DFT results

[GGA-PBE] Li₂BiNbO₆ (No. 148) (remark: doubtful): directionally averaged hole effective mass (harmonic mean) = 2.267 m_e
[GGA-PBEsol] Ta₂O₅ (tantalum(V) oxide) (No. 59), +0.75% uniaxial strain parallel to [001]: directionally averaged hole effective mass (harmonic mean) = 2.250 m_e, strain energy = 0.782 meV atom⁻¹, uniaxial stress σ (positive in tension) = 2.548 GPa
[WC] LiLaSn₂O₆ (No. 225) (remark: doubtful): directionally averaged hole effective mass (harmonic mean) = 1.233 m_e
[GGA-PBE] SnGeSi₂S₈ (No. 143): directionally averaged hole effective mass (harmonic mean) = 1.157 m_e